Calculated properties

According to r2SCAN+U+rVV10, Rb₃CrCl₆ (R3̄c) has a NN Cr–Cl separation of 2.38 Å and a NN Rb–Cl separation of 3.25 Å.

At the r²SCAN level, LaIrP₂ (R3̄m) shows an ε_2 at 3 eV excluding the intraband (Drude) term of 16 and an ε_2 at 5 eV excluding the intraband (Drude) term of 11.